Calculated properties

Task: estimate the PET-MAD-S 1.6 (machine-learned potential) result for stannite Cu2CdSnS4 (I-42m) (+2.4% uniaxial strain along [100]).
Answer: total energy per atom referenced to zero strain 1.322 meV/atom and σ_uniaxial (tensile > 0) 0.853 GPa